First-principles data

Within r2SCAN+rVV10, the band of the symmetric C-H stretch of CH2 bonded to C and Ir (mixed with the antisymmetric C-H stretch of CH3 bonded to C; one mode per cell) at the reacting site before the step Et* + H* → C2H6 (earlier: C2H6 dissociates at a bond to H) on bare Ir(111) (1.0 nm² cell) is found to have a mean bond length ⟨r⟩ of the stretching bonds of 1.094 Å, an axial component of the bond's Cartesian interatomic force constant of 29.7 eV/Å² and a relative contribution of the named vibration to the band of 58 %.

Within rev-vdW-DF2, the band of the symmetric Si-Cl stretch of Cl bonded to Si (one mode per cell) at the reacting site after the step O-H* + SiHCl3 → O-SiHCl2* + HCl on amorphous SiO2 with 4.1 OH/nm² (computational cell 1.5 nm² in area) (remark: one small patch, and a learned potential made the glass; the product may have lower forms) is found to have a mean bond length ⟨r⟩ of the stretching bonds of 2.067 Å.

The band of the Ge-H stretch of GeH bonded to Ge and two Si (one mode per cell) at the reacting site after the step SiHCl3(g) → SiCl3* + H* (at the two atoms of one dimer (bare Ge and bare Ge)) on clean Si(001)-2×1 (2.4 nm² cell) was studied in PBEsol (remark: the product may have lower forms), where its mean bond length ⟨r⟩ of the stretching bonds equals 1.547 Å.

Within PBEsol, the band of the symmetric C-H stretch of CH3 bonded to In (2 modes per cell) at the reacting site after the step O-H* + InMe3 → O-InMe2* + CH4 on hydroxylated (-111)-oriented monoclinic HfO2 surface with 2.3 × 10¹⁴ terminal and 2.3 × 10¹⁴ bridging OH per cm² (computational cell 1.3 nm² in area) (remark: another conformer than in r2SCAN+rVV10; the product may have lower forms) is found to have a mean bond length ⟨r⟩ of the stretching bonds of 1.102 Å.